Simulation summary

Within r2SCAN meta-GGA, Ni at an interstitial site in m-HfO2 (net charge +2 e) is found to have an average partial charge from Bader analysis of 4 oxygen atoms 1.9 Å away from the defect center of -1.23 e, an average partial charge from Bader analysis of 2 hafnium atoms 2.5 Å away from the defect center of 2.61 e, an average partial charge from Bader analysis of 2 oxygen atoms 2.7 Å away from the defect center of -1.36 e, an average partial charge from Bader analysis of 2 hafnium atoms 3.0 Å away from the defect center of 2.67 e, an average partial charge from Bader analysis of 2 oxygen atoms 3.1 Å away from the defect center of -1.36 e and an average partial charge from Bader analysis of 2 hafnium atoms 3.3 Å away from the defect center of 2.66 e.
A Zn atom (neighbours O at 1.89, 1.95, 2.00 and 2.01 Å; nearest metal Zn at 2.97 Å; 3.65 Å from the defect) at an O vacancy (charge +2; the missing O was bonded to 1 In, 1 Ga and 1 Zn; nearest metals Zn at 1.7 Å, In at 2.3 Å, Ga at 2.3 Å, Ga at 3.3 Å and Zn at 3.5 Å) in low-density a-InGaZnO4 (ρ = 4.75 g/cm³) was studied in HSE06 ΔSCF on r2SCAN geometries (remark: not checked against measurements; a learned potential made the glass; without the cell's charged background, about 0.2 eV higher per unit of positive charge), where its Zn 2p XPS binding energy shift vs. the mean over Zn atoms in the defect-free film equals -0.08 eV.
HfO2 (polar orthorhombic, Pca2_1) co-doped with Al on 12.5% and Ce on 6.25% of cation sites, with charge-compensating vacancies on 3.12% of the O sublattice (fully relaxed, one Hf26Al4Ce2O62 special quasirandom structure (SQS), single-domain, x_1 along the long axis and x_3 along P, with P referenced to fluorite) was studied in DFT-LDA (remark: not checked against measurements), where its C11 equals 356 GPa, its C22 equals 359 GPa, its C33 equals 354 GPa, its C23 equals 122 GPa, its C13 equals 117 GPa and its C12 equals 142 GPa.
Within optB88-vdW//rev-vdW-DF2, CH3C(C)CHCC* → CH3C(C)CHC* + C* on O-precovered Ru(0001) (11.8 O/nm²) (surface cell area 1.02 nm²) (remark: not checked against measurements) is found to have a ΔE_rxn (species adsorbed separately) of 0.77 eV.
Within detailed balance with unit sticking on optB88-vdW//rev-vdW-DF2, the AlHCl2/Rh(111) adsorption system (remark: the same calculation in rev-vdW-DF2 missed its lab check on binding energies) is found to have a base-10 logarithm of the desorption rate constant in s⁻¹ at 200 °C of -12.6, a base-10 logarithm of the desorption rate constant in s⁻¹ at 300 °C of -7.6 and a base-10 logarithm of the desorption rate constant in s⁻¹ at 400 °C of -4.1.
the aqueous oxidation of the Si-Ge bond of SiH-Ge at a corner of a ten-atom cage cut from silicon and capped with H, as on a (111) face, with Si elsewhere (a cluster model of SiGe) by HO2⁻ (stepwise oxidative pathway, 1 M etchant, 3 added explicit waters) was studied in LC-ωPBE-D3(BJ)/SMD//B3LYP-D4 (remark: this method missed its lab check; ωB97M-V's barriers for Ge and SiGe are far above those from measured etch rates), where its overall free-energy barrier ΔG‡ (25 °C, largest climb from the reactants or any earlier minimum) equals 97.9 kJ mol⁻¹ and its log10 k (Eyring, per bond, k in s⁻¹, 25 °C, 1 M etchant) equals -4.4.
the third transition state for Si–N bond cleavage by aqueous H3PO4 in the silicon nitride cluster model Si(NH2)(OH)2-NH2 (3 further explicit waters, etchant at 1 mol/L, associative path; at this point: Si-N breaks) was studied in ωB97M-V/SMD//B3LYP-D4, where its Si-N Wiberg bond order (bond to the leaving group) equals 0.10, its net atomic charge of the silicon centre from intrinsic atomic orbitals equals 1.92 e and its net atomic charge of the leaving N from IAO population analysis equals -0.85 e.
Within harmonic transition-state theory on r2SCAN+rVV10//rev-vdW-DF2, H scission step BHOC(CH3)(CHC(CH3)(O))* → BOC(CH3)(CHC(CH3)(O))* + H* on the (0001) facet of Co (remark: the same calculation in rev-vdW-DF2 missed its lab check on barriers) is found to have a log10 k_fwd (s⁻¹) at 200 °C of 8.2, a log10 k_fwd (s⁻¹) at 300 °C of 9.2, a log10 k_fwd (s⁻¹) at 400 °C of 9.9 and a log10 of the backward rate constant in site⁻¹ s⁻¹ at 300 °C and unit coverages of 8.8.
hexagonal WAl5 (space group P6322) (cell and coordinates from the r²SCAN meta-GGA) was studied in HSE06 + Boltzmann transport with a constant mean free path (remark: the same calculation in r2SCAN missed its lab check), where its apparent carrier concentration from the magnitude of the mean Hall coefficient at 295 K equals 1.92 ×10²² cm⁻³ and its Hall mobility per nanometre of carrier mean free path (T = 295 K) equals 1.28 cm²/Vs.
Within LDA on r2SCAN+rVV10 geometries, a slab model of the orthorhombic Pca21 Hf0.5Zr0.5O2 (111) surface (free-standing, 5 cation layers) (polarization along the c axis, alternating Hf/Zr layers, coverage of 5 H2O per 45 Å² on each surface) (remark: not checked against measurements; includes the effect of the field from its faces' net charge) is found to have a slab energy in excess of the bulk crystal and free H2O at 0 K, divided by the total area of both surfaces of -0.950 J/m² and an E_rel w.r.t. monoclinic P21/c bulk and H2O(g) at 0 K of -225.9 meV per cation.
wurtzite GaN doped with 8.33% Gd on the cation sites ((0001) layer under equibiaxial strain of +3%, one Ga44Gd4N48 special quasi-random cell, domain-wall-free polarity inversion through the h-BN-like layered structure) was studied in r2SCAN meta-GGA, where its ferroelectric polarization Ps along c, half of the total reversal 2P_s equals 115.3 μC/cm2.
Within r2SCAN on HSE06 geometries, a nitrogen–silicon divacancy in β-Si3N4 (charge +1, spin 1, on the N site with 3 Si at a mean 1.73 Å, about C1 symmetry, nucleus: Si with 4 N at 1.70 to 1.75 Å, 1.7 Å from the atom with the most spin) (remark: the isotropic part lacks core polarization) is found to have a Fermi-contact hyperfine coupling a for silicon-29 of 14.0 MHz and an anisotropic ²⁹Si hyperfine constant b (A∥ = a + 2b) of -0.78 MHz.
Reacted Si(OEt)4 (split into C6H15O3Si (on W) and C2H5O (on W)) on bare W(110) (coverage 0.88 per nm²) was studied in r2SCAN on r2SCAN+rVV10 geometries (remark: other products may be lower), where its work function Φ of the adsorbate/substrate system equals 3.54 eV.
the first intermediate in the aqueous cleavage of the Si-O bond of Si(OH)3-OTi(OH)3 (a cluster model of a silicate of Ti) by acid hydrolysis with H3O⁺ (3 further explicit waters, etchant at 1 mol/L, associative path; at this point: adduct) was studied in B3LYP-D4/C-PCM, where its Si–O distance to the leaving group equals 1.659 Å.
Within r2SCAN+rVV10, a surface Ru atom (bonded to 6 Al and 4 Ru, and to C and O of the adsorbate; level with the adsorbate-free surface's top heavy atom) beside intact adsorbed hexafluoroacetylacetone (enol) on bare, unpassivated (110) RuAl (areal coverage of 1.00 per square nanometer) is found to have a minimum Ru–Al bond length of 2.53 Å, a maximum Ru–Al bond length of 2.68 Å, a minimum bond distance r_min(Ru–Ru) of 2.94 Å, a longest Ru–Ru bond length of 2.99 Å, a length of the Ru-C bond to the adsorbed species of 2.09 Å and a length of the Ru-O bond to the adsorbed species of 2.20 Å.
A Cr-on-Zr substitution in monoclinic ZrO2 (space group P21/c) (lowest-energy configuration for each charge state) was studied in r2SCAN meta-GGA (remark: not checked against measurements), where its charge-state transition level (−1/−2) referenced to the VBM equals 3.97 eV, its pressure coefficient of ε(-1/-2) − EV equals 35 meV/GPa and its pressure coefficient of EC − ε(-1/-2) equals -34 meV/GPa.
interstitially incorporated Al in amorphous Y2Si2O7 (charge state +3, averaged over cells) was studied in r2SCAN meta-GGA (remark: not checked against measurements; a learned potential made the glass; a lower path may be missing), where its migration energy barrier to a distance of 10 Å, referenced to the lowest site equals 4.56 eV.
An O atom (neighbours Ga at 1.90 Å (which has 3 O), Ga at 2.14 Å (5 O), In at 2.20 Å (5 O), In at 2.21 Å (5 O); 2.29 Å from the defect) at an O vacancy (charge +1; the missing O was bonded to 1 In, 1 Ga and 2 Zn; nearest metals Ga at 1.6 Å, Zn at 1.9 Å, Zn at 2.3 Å, In at 2.7 Å and Ga at 3.5 Å) in amorphous oxide with a metal composition of In:Ga:Zn = 1:3:2 was studied in LAK on r2SCAN geometries (remark: not checked against measurements; a learned potential made the glass; this form is never the stable one in HSE06), where its A_iso(¹⁷O) equals -48.7 MHz, its smallest-magnitude principal component of the oxygen-17 hyperfine interaction equals -38.7 MHz, its ¹⁷O hyperfine tensor eigenvalue of second-largest magnitude equals -38.9 MHz and its largest-magnitude principal value of the ¹⁷O hyperfine tensor equals -68.4 MHz.
Si-doped InAs (F-43m, 2.8×10²⁰ cm⁻³, 1.56% of As sites substituted) (periodic impurity array (q = 0), undoped r2SCAN+rVV10 latt. params., w/o SOC) was studied in LAK on r2SCAN geometries (remark: not checked against measurements), where its number of mobile holes per impurity atom equals 1.
Within r2SCAN on HSE06 geometries, vanadium at an interstitial site in diamond cubic Si (charge +1, spin 2, about D2d symmetry, nucleus: Si with 4 Si at 2.35 to 2.36 Å, 6.1 Å from the atom with the most spin, mean of 8 alike) (remark: the ground state is unsure) is found to have a net spin within the atom's Voronoi cell of 0.009 electrons.
Within HSE06 hybrid DFT, an adatom of O on free-standing monolayer WSe2 (2H) under 2% biaxial compression (remark: the same atoms are lower as another defect; such sites, shapes and spins missed their lab check) is found to have a net spin polarization N_↑ − N_↓ in the 0 charge state of 0.0 Bohr magnetons, a dNN(O–Se), q = 0 of 1.64 Å, an O atom height h relative to the outer atomic plane of the sheet at charge 0 of 1.50 Å, a Bader partial charge on the O atom, cell charge 0 of -0.99 e, a net spin polarization N_↑ − N_↓ in the -1 charge state of 1 Bohr magnetons and a dNN(O–Se), q = -1 of 1.66 Å.
Within r2SCAN meta-GGA, the defect pair of manganese and off-center fluorine, each replacing one aluminum atom, in cubic Al (space group Fm-3m) (cell with 108 lattice sites, actual separation 3.41 Å, nominal site separation 3.99 Å, 2 bridging host atoms, F 3-fold coordinated to Al) is found to have a Mn site moment, m(Mn) of 3.25 Bohr magnetons and a F site moment, m(F) of 0.01 Bohr magnetons.
The reaction OH* + pyrrole → NC4H4* + H2O on amorphous SiO2 film surface with an areal OH density of 4.1/nm² (1.45 nm² periodic slab, gas held at 10 Pa) was studied in transition-state theory on r2SCAN+rVV10 (remark: this method missed its lab check on sticking probabilities; an approximate top, which may be no true saddle; one patch of a glass that a learned potential made; the slab has a lower form), where its common logarithm of the rate coefficient for the reverse process (per second) at 250 °C equals 8.7 and its log10 of the reaction probability per surface collision at 250 °C equals -12.3.
Within harmonic transition-state theory on optB88-vdW//rev-vdW-DF2, the reaction HBr* → Br* + H* on Si-terminated Mo3Si(110) (remark: the same calculation in rev-vdW-DF2 missed its lab check on barriers) is found to have a log10 k_fwd (s⁻¹) at 200 °C of 12.5, a log10 k_fwd (s⁻¹) at 300 °C of 12.4, a log10 k_fwd (s⁻¹) at 400 °C of 12.4, a log10 of the backward rate constant in site⁻¹ s⁻¹ at 300 °C and unit coverages of 5.0 and a log10 of the reaction probability per incident gas molecule at 300 °C of -0.1.